Pd4Cu5Ag (P4/mmm) | DFT-r2SCAN | minimum palladium–copper bond distance d_min 2.56 angstrom | minimum copper–silver bond distance d_min 2.65 angstrom
HfPtZn2 (Cmcm, No. 63) | DFT-r2SCAN | NN Zn–Zn separation 2.52 angstrom | minimum platinum–zinc bond distance d_min 2.68 angstrom | minimum hafnium–platinum bond distance d_min 2.69 angstrom